Compound & Symmetry & System & Method & Calculated E$_{g}$ [eV] \\
\hline
NaO$_{2}$Tl & R-3m & - & r2SCAN & 1.0 \\
GePtZr & F-43m & -3% uniaxial deformation along [110], cell otherwise fixed & PBEsol & 1.1 \\